Computed values

According to DFT (r2SCAN), Zn3O(SO4)2 [P21/m] has a density of 3.89 g/cm³.

At the r²SCAN+U level, RaUO3 [Imma] shows a net moment of 0.00 μB/atom.

At the r²SCAN+rVV10 level, CoTeSe [P3m1] shows a wavelength (dip in reflectance) of 700 nm and a reflectance (dip in reflectance) of 47 %.

At the DFT (r2SCAN) level, MgZrPtAg [F-43m] shows a unscreened plasma energy of free electrons of 4.56 eV, a lowest plasmon of 12.63 eV, a plasmonic quality −ε1/ε2 at 633 nm of 0.08, a sunlight absorbed by an opaque piece of 43 %, a daylight through a 10 nm film of 31 % and a mean interband ε2 from 800 to 2500 nm of 29.

At the r²SCAN+U+rVV10 shifted to the HSE06 gap level, Mn(AsF6)2 [P-1] shows a refractive index at long wavelengths of 1.47, an electronic permittivity of 2.17, a refractive index at 589 nm of 1.48, a birefringence at long wavelengths of 0.005, a birefringence at 589 nm of 0.005 and a Abbe number of 76.

At the DFT (r2SCAN) level, LaYRuPd [F-43m] shows a volume of 21.9 Å³/atom.

At the r²SCAN+rVV10 level, Cu2ZrTe3 [C2/m] shows a colour CIELAB (L*) of 70, a colour CIELAB (a*) of 0.00, a colour CIELAB (b*) of 2 and a colour CIELAB (C*) of 2.

According to r²SCAN+U, Rb2Co[B6O7(OH)6]2·4H2O [P-1] has a magnetisation of 0.057 T.

At the r²SCAN+rVV10 level, BePH3 [C2] shows an electrons per atom (filled shells, P 3p) of 3.5, a band centre from the valence band top (filled shells, P 3p) of -3.02 eV, an electrons per atom (filled shells, H 1s) of 1.0 and a band centre from the valence band top (filled shells, H 1s) of -4.72 eV.

At the DFT (r2SCAN) level, Ba3AlSn2O9 [P-3m1] shows a volume of 13.4 Å³/atom.

At the DFT (r2SCAN) level, Pd4Au3Sn [I4/mmm] shows a states at the Fermi level per eV per atom of its element (Pd 4d) of 0.29, a states at the Fermi level per eV per atom of its element (Au 5d) of 0.13, a states at the Fermi level per eV per atom of its element (Sn 5s) of 0.055 and a states at the Fermi level per eV per atom of its element (Sn 5p) of 0.53.

At the DFT (r2SCAN) level, K5WO6 [C2/m] shows an electrons per atom (filled shells, K 3p) of 5.9, a band centre from the Fermi level (filled shells, K 3p) of -12.34 eV, an electrons per atom (filled shells, W 5d) of 3.0, a band centre from the Fermi level (filled shells, W 5d) of -3.60 eV, an electrons per atom (filled shells, O 2p) of 5.0 and a band centre from the Fermi level (filled shells, O 2p) of -1.65 eV.